First-principles data

According to DFT (r2SCAN), the Mg-Zn compound Mg6Zn7 (space group R-3m) has a plasma frequency of 6.11 eV, an RMS Fermi velocity of 9.46 ×10⁵ m/s, a resistivity–mean free path product (ρλ) of 12.9 ×10⁻¹⁶ Ω m², a lowest Drude plasma frequency of 5.73 eV, a maximum plasma energy ħω_p of 6.81 eV and a ρλ along the most favorable axis of 10.8 ×10⁻¹⁶ Ω m². According to r2SCAN+U shifted to the HSE06 gap, barium cobaltate (space group C2) has a long-wavelength index of refraction of 2.58, a clamped-ion dielectric permittivity ε(∞) of 6.67, a real part of the complex refractive index at 589 nm of 3.05, a long-wavelength birefringence of 0.188, a Δn at 589 nm of 0.145 and an E_onset (direct absorption, α = 1/μm) of 2.33 eV.